Calculated properties

A surface Al atom (bonded to 3 O, and to Cl of the adsorbate; 0.2 Å below the adsorbate-free surface's top heavy atom) beside intact adsorbed SiMe3Cl on bare a-Al₂O₃ surface (surface concentration Γ = 0.90 nm⁻²) was studied in r²SCAN+rVV10 (remark: one small patch, and a learned potential made the glass; at best metastable, as a reacted form is lower), where its shortest bond length Al-O equals 1.68 Å, its longest bond length Al-O equals 1.79 Å and its bond length Al-Cl (to the adsorbate) equals 2.43 Å.